Calculated properties

amorphous multicomponent oxide with In, Ga and Zn cations in a mole ratio of 1:3:2, Ga atom (neighbours O at 1.82, 1.84, 1.84 and 1.86 Å; nearest metal Ga at 2.94 Å), defect-free, melt-quenched sample 8 by r²SCAN ΔSCF (remark: not checked against measurements; a learned potential made the glass) → EB(Ga 2p) − ⟨EB(Ga 2p, defect-free film)⟩ -0.28 eV
zincblende GaAs, (Mg_Ga + V_As) complex, charge 0, atom: Ga with 3 As at 2.53 to 2.54 Å and 1 Mg at 3.15 Å, 2.0 Å from the defect by r²SCAN ΔSCF (remark: such values missed their lab check, which had only other elements; one k-point can split like atoms by about 0.3 eV) → Ga 2p core-level binding energy shift from the defect-free crystal -0.28 eV, initial-state term of ΔEB(Ga 2p) (defective minus perfect crystal) -0.12 eV, ΔEB(Ga 2p) due to final-state effects (vs. the pristine host) -0.16 eV
amorphous InGaO_x (In/Ga = 1/5), Ga atom (with a share of the trapped electrons; neighbours O at 1.88, 1.88 and 1.93 Å; nearest metal Ga at 2.47 Å; 1.5 Å from the defect) at an O vacancy with one H 2.8 Å away (charge -1; as H on metal; the missing O was bonded to 3 Ga; the metals nearest to the vacant site are Ga at 1.5 Å, Ga at 1.7 Å, Ga at 2.2 Å, Ga at 3.2 Å and Ga at 3.3 Å) by LAK ΔSCF on r²SCAN geometries (remark: not checked against measurements; a learned potential made the glass; metals trap two of the electrons, and in HSE06 such forms are almost never as stable as charge +1; without the cell's charged background, about 0.2 eV higher per unit of positive charge) → EB(Ga 2p) − ⟨EB(Ga 2p, defect-free film)⟩ -0.54 eV
amorphous In-Ga oxide (In:Ga = 1:2), Ga atom (neighbours O at 1.87, 1.87, 1.87 and 1.99 Å; H at 1.78 Å; nearest metal In at 3.00 Å; 1.78 Å from the defect) at interstitial H (charge -1; as H on metal; nearest metals Ga at 1.8 Å, In at 2.0 Å, In at 2.7 Å, Ga at 3.2 Å and In at 3.4 Å) by LAK ΔSCF on r²SCAN geometries (remark: not checked against measurements; a learned potential made the glass; usually not the lowest form at this charge; without the cell's charged background, about 0.2 eV higher per unit of positive charge) → EB(Ga 2p) − ⟨EB(Ga 2p, defect-free film)⟩ -0.15 eV